1. ordered GeS0.5Se0.5 [#156], Cl incorporated on the S sublattice (ClS) (site 1 of 3), substitution level 1/12: HSE06 (remark: doubtful: it includes the strain energy of another functional's geometry) substitution energy E_sub 0.4 eV
2. CaNiSb2 [#129], neutral Ca vacancy (VCa), simulation box of 32 atoms: PBEsol electronic DOS in a window of about ±0.4 eV centered on the Fermi energy 0.587 states/eV per atom
3. CsBeBr3 [#36]: HSE06 computed Eg 5.7 eV
4. Ti4SiC2S [#187], neutral S vacancy (VS), 32-atom supercell, referenced to the pure elements: SevenNet-0 (machine-learned potential) formation enthalpy 2.6 eV
5. FePd2Zn, (110) film, ca. 8 Å thick: HSE06 E_vac − EF 4.4 eV
6. KB2SbO6 [#148], Mo incorporated on the Sb sublattice (MoSb), substitution level 1/4: r2SCAN (remark: doubtful: two programs disagree under PBEsol) substitution energy E_sub -1.1 eV
7. Mg2TaN3 [#12], (010) surface plane, thickness t = 4.6 Å: r2SCAN (remark: doubtful) E_vac − EF 4.6 eV
8. SrAuCuGe2 [#119], Sn incorporated on the Ge sublattice (SnGe), substitution level 1/10: r2SCAN lattice constant a 4.407 Å, c lattice constant 10.49 Å, average bond length at the dopant site (5 nearest neighbors) 2.739 Å, volumetric strain based on volume per atom 2.008 %
9. VSnO2 [#166], Bi incorporated on the Sn sublattice (Bi_Sn), substitution level 1/7: TM electronic DOS in a window of about ±0.4 eV centered on the Fermi energy 0.518 states/eV per atom, degree of spin polarisation around EF 76.11 %, net spin magnetisation per cell 13.43 μ_B, highest spin magnetic moment among all atomic sites 1.791 μ_B
10. Sc2Pt2Ga [#71], (100) surface plane, thickness t = 8.5 Å: r2SCAN electronic DOS in a window of about ±0.2 eV centered on the Fermi energy 0.688 states/eV per atom
11. BaMgAu [#129]: PBEsol (remark: without LO-TO splitting) highest Γ-point phonon frequency 248 cm^-1
12. Ta3W [#166], neutral W antisite on the Ta site (WTa), W-rich case, periodic cell with 32 atoms: MACE-MPA-0 (machine-learned potential) formation enthalpy -0.2 eV
13. CrMo2CN2 [#187], (11-20) surface plane, thickness t = 4.2 Å: r²SCAN+rVV10 specific surface energy 3.2 J/m^2
14. Pt2GeSi2 [#2], neutral Pt vacancy (VPt) (9-fold site), 30-atom supercell, referenced to the pure elements: HSE06 (remark: doubtful: it includes the strain energy of another functional's geometry) formation enthalpy 3.0 eV
15. Cu2HgSnTe4 [#121], Mo incorporated on the Sn sublattice (MoSn), substitution level 1/4: r2SCAN computed electronic gap between occupied and empty levels 0.000 eV
16. MnGaGe [P4/nmm], Na substituting for Ge, 1 in 8: PBEsol electronic DOS in a window of about ±0.4 eV centered on the Fermi energy 0.549 states/eV per atom, degree of spin polarisation around EF -33.15 %, net spin magnetisation per cell 14.59 μ_B, highest spin magnetic moment among all atomic sites 2.094 μ_B
17. PtGaAl4 [#141], (110) surface plane, thickness t = 6.3 Å: r²SCAN+SOC electronic DOS in a window of about ±0.2 eV centered on the Fermi energy 0.376 states/eV per atom
18. CaIrGa4 [#51], Hg incorporated on the Ga sublattice (HgGa) (next to 2 Ca, 8 Ga and 2 Ir), substitution level 1/16: TM electronic DOS in a window of about ±0.4 eV centered on the Fermi energy 0.305 states/eV per atom
19. Y3RhPd2InSn2 [#38], (110) surface plane, thickness t = 5.3 Å: PBEsol computed Eg 0.0 eV
20. MnPd4CuNi3 [#42]: MACE-MPA-0 (machine-learned potential) heat of formation -0.1 eV/atom
21. Ni6Zn2Ge [#189], neutral Ni vacancy (VNi) (13-fold site), 27-atom supercell, referenced to the pure elements: LDA (remark: doubtful: it includes the strain energy of another functional's geometry) formation enthalpy 1.5 eV
22. Hf2Pt3Pd [P4mm], (110) surface, 7.2 Å film: r2SCAN specific surface energy 1.6 J/m^2
23. VO2 [Pbca]: HSE06 computed Eg 1.7 eV [experimental value: VO2 (phase not stated): band gap = 0.6 eV (insulating phase)]
24. WNiSi [Pnma], (001) surface, 3.5 Å film: PBEsol electronic DOS in a window of about ±0.2 eV centered on the Fermi energy 0.704 states/eV per atom
25. AuAg5Te8 [#82]: HISS+SOC (remark: doubtful) computed electronic gap between occupied and empty levels 0.142 eV
26. Ba2IrCuO6 [#225], Co incorporated on the Cu sublattice (CoCu), substitution level 1/4: r2SCAN (remark: doubtful: the run may have ended in a false, metastable or unconverged electronic or spin state) electronic DOS in a window of about ±0.4 eV centered on the Fermi energy 0.344 states/eV per atom, degree of spin polarisation around EF -33.44 %
27. ScCoGa3 [#221], Li incorporated on the Ga sublattice (LiGa) (14-fold site), substitution level 1/18: rVV10 electronic DOS in a window of about ±0.4 eV centered on the Fermi energy 0.531 states/eV per atom
28. TaSn3S6Se2 [#6]: r²SCAN+D3(BJ) lattice constant a 5.994 Å, b-axis lattice constant 3.616 Å, c lattice constant 13.01 Å, density 5.228 g/cm³, mean nearest-neighbour (NN) spacing 2.538 Å, conventional-cell β 90.71 °
29. ordered PdIn0.5Ga0.5 [#194]: PET-OMAD-S (machine-learned potential) heat of formation -0.6 eV/atom
30. CdI3 [#5], neutral Cd vacancy (VCd), Cd-rich case, periodic cell with 32 atoms: r²SCAN+D3(BJ) formation enthalpy 3.4 eV
31. α-TiAu, (100) surface plane, thickness t = 8.3 Å: HSE06 (remark: doubtful: it includes the strain energy of another functional's geometry) specific surface energy 2.0 J/m^2
32. In5NAs3Sb [R3m]: PBEsol atomic volume 27 Å^3/atom